Calculated properties

Q: What does r²SCAN give for Si2VZr2 (P4/mbm)?
A: The volume is 17.1 Å³ per atom.

Task: estimate the r²SCAN+rVV10 result for C14H10Cl2N2 (P2_1/c).
Answer: volume 10.4 Å³ per atom